When the Al monomer at an A step (square microfacet) on Au(111) is calculated with transition-state theory on PBEsol with r2SCAN+rVV10's prefactor (remark: the same calculation in r2SCAN+rVV10 missed its lab check on barriers; the adatom is metastable, as it's lower once it enters or rearranges the surface), the Γ_hop per path for step descent at 25 °C is 1.9e+09 s⁻¹, the Γ_hop per path for step descent at 100 °C is 8.7e+09 s⁻¹, the Γ_hop per path for step descent at 250 °C is 4.8e+10 s⁻¹ and the Γ_hop per path for step descent at 400 °C is 1.3e+11 s⁻¹.

When one Rh adatom at the triangular-microfaceted B step of the Pt(111) surface is calculated with transition-state theory on r2SCAN+rVV10 with PBEsol's prefactor (remark: this method missed its lab check on barriers; functionals disagree on its spin; the slab's magnetism may be an artefact), the Γ_hop per path for step descent at 25 °C is 61 s⁻¹, the Γ_hop per path for step descent at 100 °C is 8500 s⁻¹, the Γ_hop per path for step descent at 250 °C is 2.3e+06 s⁻¹ and the Γ_hop per path for step descent at 400 °C is 5.3e+07 s⁻¹.

We ran transition-state theory on r2SCAN+rVV10 on a single Hf adatom at a close-packed step of W(110) (remark: this method missed its lab check on barriers; the program warned about an electronic state; the slab's magnetism may be an artefact) and found that its Γ_hop per path for step descent at 25 °C is 2.6e-19 s⁻¹, its Γ_hop per path for step descent at 100 °C is 4.2e-13 s⁻¹, its Γ_hop per path for step descent at 250 °C is 5e-06 s⁻¹ and its Γ_hop per path for step descent at 400 °C is 0.042 s⁻¹.

We ran transition-state theory on RPBE with PBEsol's prefactor on a single Sb adatom at a close-packed step on vicinal Ta(110) (remark: the same calculation in r2SCAN+rVV10 missed its lab check on barriers) and found that its Γ_hop per path for step descent at 25 °C is 0.0067 s⁻¹, its Γ_hop per path for step descent at 100 °C is 5.4 s⁻¹, its Γ_hop per path for step descent at 250 °C is 11000 s⁻¹ and its Γ_hop per path for step descent at 400 °C is 780000 s⁻¹.

When a single Mo adatom at an A step (with a square microfacet) of fcc Co(111) is calculated with transition-state theory on r2SCAN+rVV10 with RPBE's prefactor (remark: this method missed its lab check on barriers; the adatom is metastable, as it's lower once it enters or rearranges the surface; functionals disagree on its spin), the Γ_hop per path for step descent at 25 °C is 120 s⁻¹, the Γ_hop per path for step descent at 100 °C is 16000 s⁻¹, the Γ_hop per path for step descent at 250 °C is 4.3e+06 s⁻¹ and the Γ_hop per path for step descent at 400 °C is 9.6e+07 s⁻¹.